Simulation summary

According to r2SCAN+rVV10, the reaction OctPO3H2 → C8H18O3P* + H* (by O-H scission; OctPO3H2 = octylphosphonic acid) on amorphous HfO2 with 6.7 OH per nm² (2.39 nm² cell) (remark: one patch of a glass that a learned potential made) has a H–O bond length of the newly formed bond in the product of 0.98 Å and an O–Hf bond length of the newly formed bond in the product of 2.06 Å.
According to r2SCAN+rVV10, the reaction Co(CO)2* + H2 → CoH(CO)2* + H* (with that H on an atom that held the fragment) on methylated amorphous SiO2 (a model of SiOCH), with 2.8 Si-CH3 and 1.4 OH per nm², carrying the product of O-H* + CoCp(CO)2 → O-Co(CO)2* + CpH (1.45 nm² supercell) (remark: one patch of a glass that a learned potential made; the slab may have a lower form) has a H–O bond length of the newly formed bond in the product of 0.96 Å and a Co–H bond length of the newly formed bond in the product of 1.51 Å.